First-principles data

| Formula | System | Functional | Remark | Atomic charge of Al from Bader analysis [e] | Shortest aluminum–surface bond length [Å] |
|---|---|---|---|---|---|
| amorphous Al2O3 with 7.2 F per nm² | top Al atom (originally bonded to 2 O and 2 F), 1.11 nm² cell | r²SCAN+rVV10 | one patch of a glass that a learned potential made; the surface is metastable, as it has a lower form | 2.60 | 1.75 |